Formula & System & Method & Remark & Thermochemical threshold energy at 0 K [eV] \\
\hline
O$_{2}$CH⁻ formation from gaseous Ga(O$_{2}$CH)$_{3}$ by electron-induced ion-pair dissociation, leaving Ga(O$_{2}$CH)$_{2}$⁺ & - & r2SCAN-D4//ωB97X-D3(BJ) & not checked against measurements & 8.32 \\
gas-phase dissociative electron attachment e⁻ + Ga(hfac) → Ga + hfac⁻ & hfac: hexafluoroacetylacetonato & PBE0-D3(BJ)//ωB97X-D3(BJ) & not checked against measurements & 0.57 \\